1. SnGeSi [Imm2], +3% uniaxial strain along [100], other dimensions held: GGA-PBEsol calculated energy gap 0.00 eV
2. CdZn₃SeTe₃ [Pmm2]: PBE+D3(BJ) calculated energy gap 1.02 eV
3. TaRuCoAl [P4mm], (001)-plane biaxial strain: -0.75%: GGA-PBEsol calculated energy gap 0.00 eV
4. Au₂CuIn [Pmmm]: GGA-PBE calculated energy gap 0.00 eV
5. Cd2SeTe [P3m1], at 4 GPa: HSE06@PBE calculated energy gap 1.10 eV
6. WO3 [Pm-3m], -1.5% biaxial strain in the (001) plane: GW (G₀W₀@PBEsol) calculated energy gap 1.09 eV [experimental value: unstrained WO3 (phase not stated): band gap = 2.8 eV (orthorhombic)]
7. CrNbS₄, 2D sheet: optB86b-vdW (remark: not the ground state) calculated energy gap 0.00 eV
8. LaAgCoGe₂ [I-4m2], constrained to the LaCuCoGe₂ lattice: RPBE calculated energy gap 0.00 eV